Simulation summary

Q: What does r2SCAN+rVV10 give for a full inhibitor layer of aniline (bound by aniline → C6H6N* + H*) on unpassivated (111)-oriented CoSi2 with a terminal Si-Co-Si trilayer (A = 1.10 nm², θ = 3.6 molecules nm⁻²)?
A: The work function is 3.65 eV.

Q: What does r2SCAN+rVV10 give for a full inhibitor layer of butanethiol (bound by BuSH → C4H9S* + ½ H2) on clean Rh(111) (A = 0.99 nm², θ = 7.0 molecules nm⁻²)?
A: The work function is 3.04 eV.

Q: What does r2SCAN+rVV10 give for a full inhibitor layer of butanethiol (bound by BuSH → C4H9S* + ½ H2) on bare NiAl(110) slab (A = 0.92 nm², θ = 6.5 molecules nm⁻²)?
A: The work function is 2.62 eV.

Q: What does r2SCAN+rVV10 give for a full inhibitor layer of ethanol (bound by EtOH → C2H5O* + ½ H2) on bare TaN(100) (cubic, distorted) (A = 1.54 nm², θ = 7.8 molecules nm⁻²) (remark: its electronic state is in doubt)?
A: The work function is 3.05 eV.